Computed values

| Formula | System | Theory | Remark | ΔE of reaction, isolated reactants to isolated products [eV] |
|---|---|---|---|---|
| near-interface Ga dangling bond with three As back-bonds at Al2O3/In0.5Ga0.5As(110) | 0.8 Å into the In0.5Ga0.5As from interface 2, the lower (110) face of In0.5Ga0.5As against Al2O3, total charge 0, reaction: Ga• + H2 → Ga-H + H | r2SCAN+rVV10 | one path at one site in one model; may include a change elsewhere in the stack; not checked against measurements | 1.55 |
| dangling bond on a Ga atom back-bonded to two Sb and one O, near the interface between Al2O3 and GaSb(001) terminated by Ga | 0.2 Å into the GaSb from interface 1, the upper cation-terminated (001) face of GaSb against Al2O3, total charge 0, reaction: Ga• + H2 → Ga-H + H | hybrid DFT (HSE06) | one path at one site in one model; not checked against measurements | 1.63 |
| Si-centred dangling bond with O₂Si back-bonds near the interface of SiO2 grown on Si(111) | 1.4 Å into the amorphous SiO2 from interface 1, total charge 0, reaction: Si• + H2 → Si-H + H | RPBE | one path at one site in one model; an end point may not be fully relaxed; the same calculation in HSE06 missed its lab check | 0.95 |
| near-interface Ge dangling bond with two Si and one Ge back-bonds at SiO2 on strain-relaxed Si0.75Ge0.25(001) | 1.4 Å into the Si0.75Ge0.25 from interface 1, total charge 0, reaction: Ge• + HF → Ge-F + H | LC-ωPBE | one path at one site in one model; not checked against measurements | 1.29 |
| silicon dangling bond backed by two Si and one Ge near the interface of HfO2/SiO2 on Si0.75Ge0.25(001) biaxially strained to Si | 0.4 Å into the Si0.75Ge0.25 from interface 1, the upper (001) face of Si0.75Ge0.25 against SiO2, total charge 0, reaction: Si• + HF → Si-F + H | LC-ωPBE | one path at one site in one model; not checked against measurements | 0.09 |